{"formula": "C11b MoSi2", "case": "(001) slab, slab: large", "xc": "r2SCAN meta-GGA", "meta-GGA (r2SCAN) adsorption energy for *N [eV]": -0.78, "meta-GGA (r2SCAN) adsorption energy for *O [eV]": -0.31, "difference in adsorption energies (N minus O) at the r²SCAN level [eV]": -0.463}